We ran r2SCAN on CoCuF6 (space group No. 34) and found that its calculated density is 4.62 g/cm3, its energy relative to the most stable decomposition products is 31 meV/atom and its atomisation energy per atom is 3.62 eV per atom.

When InCo2U2 (space group No. 127) is calculated with r2SCAN, the formation enthalpy is -0.07 eV per atom.